DFT results

DFT-r2SCAN gives O25P6Sr10 (P3) a closest P–O contact distance of 1.54 Å and a closest Sr–O contact distance of 2.35 Å. DFT-r2SCAN predicts that Ca4YMg5 (P4/mmm) has a closest Y–Mg contact distance of 3.32 Å and a closest Ca–Mg contact distance of 3.43 Å. r²SCAN+rVV10 predicts that Cl6Cs2Ir (Fm-3m) has a closest Ir–Cl contact distance of 2.34 Å and a closest Cs–Cl contact distance of 3.58 Å. r²SCAN+rVV10 gives C10H17N3O5 (P-1) a closest H–O contact distance of 0.97 Å, a closest H–N contact distance of 1.04 Å, a closest C–H contact distance of 1.08 Å, a closest C–O contact distance of 1.25 Å, a closest C–N contact distance of 1.33 Å and a NN C–C separation of 1.38 Å. r²SCAN+rVV10 gives CsH5N2O6S2 (P212121) a closest N–H contact distance of 1.02 Å, a closest S–O contact distance of 1.44 Å and a closest Cs–O contact distance of 3.07 Å. r²SCAN+U predicts that FeNiO6Te (P42nm) has a closest Te–O contact distance of 1.90 Å, a closest Ni–O contact distance of 1.94 Å and a closest Fe–O contact distance of 1.97 Å. DFT-r2SCAN predicts that Sc6In5Ga (Cmmm) has a closest Sc–In contact distance of 3.05 Å and a closest Sc–Ga contact distance of 3.06 Å. r²SCAN+rVV10 predicts that C10H8N4O3S (P21) has a closest O–S contact distance of 1.44 Å. DFT-r2SCAN gives Sc6PdPt5 (Cmmm) a closest Sc–Pt contact distance of 2.80 Å and a closest Sc–Pd contact distance of 2.85 Å. DFT-r2SCAN gives FeMn3Te6 (R3) a closest Fe–Te contact distance of 2.75 Å and a closest Mn–Te contact distance of 2.76 Å. r²SCAN+rVV10 gives Br6KNaPu (P-31c) a closest Pu–Br contact distance of 2.76 Å, a closest Na–Br contact distance of 2.92 Å and a closest K–Br contact distance of 3.22 Å. r²SCAN+rVV10 gives KCeThTe6 (Amm2) a NN Te–Te separation of 2.93 Å, a closest Th–Te contact distance of 3.16 Å, a closest Ce–Te contact distance of 3.18 Å and a closest K–Te contact distance of 3.60 Å. r²SCAN+U+rVV10 gives TlPbVCl6 (P312) a closest V–Cl contact distance of 2.40 Å, a closest Pb–Cl contact distance of 2.87 Å and a closest Tl–Cl contact distance of 3.14 Å. r²SCAN+U+rVV10 gives LiTlFeCl5 (C2/c) a closest Fe–Cl contact distance of 2.21 Å, a closest Li–Cl contact distance of 2.30 Å and a closest Tl–Cl contact distance of 2.94 Å. DFT-r2SCAN gives GaMgPt2Sr (I-4m2) a closest Mg–Pt contact distance of 2.61 Å, a closest Pt–Ga contact distance of 2.61 Å and a closest Sr–Pt contact distance of 3.27 Å. DFT-r2SCAN gives Ir6MoTi (P4/mmm) a NN Ir–Ir separation of 2.70 Å, a closest Mo–Ir contact distance of 2.72 Å and a closest Ti–Ir contact distance of 2.73 Å. r²SCAN+rVV10 gives Ag2CsI4Rb (I222) a closest Ag–I contact distance of 2.65 Å, a closest Rb–I contact distance of 3.63 Å and a closest Cs–I contact distance of 3.74 Å. DFT-r2SCAN predicts that CoRu3 (P-6m2) has a closest Co–Ru contact distance of 2.57 Å and a NN Ru–Ru separation of 2.62 Å. DFT-r2SCAN gives F5IrSr (C2/c) a closest Ir–F contact distance of 1.99 Å and a closest Sr–F contact distance of 2.35 Å. r²SCAN+rVV10 gives Cs3TeF (Pm-3m) a closest Cs–F contact distance of 2.89 Å and a closest Cs–Te contact distance of 4.08 Å. DFT-r2SCAN predicts that AlInY2 (Amm2) has a closest In–Al contact distance of 2.76 Å, a closest Y–Al contact distance of 3.17 Å and a closest Y–In contact distance of 3.17 Å. DFT-r2SCAN gives Ru2CuZn (P4mm) a closest Cu–Zn contact distance of 2.51 Å and a NN Ru–Ru separation of 2.55 Å. r²SCAN+rVV10 predicts that Cl6InMgTl (P-31c) has a closest Mg–Cl contact distance of 2.50 Å, a closest In–Cl contact distance of 2.53 Å and a closest Tl–Cl contact distance of 3.16 Å. DFT-r2SCAN predicts that Ga3IrMg2 (P63/mmc) has a NN Ga–Ga separation of 2.57 Å, a closest Ir–Ga contact distance of 2.60 Å and a closest Mg–Ga contact distance of 2.98 Å.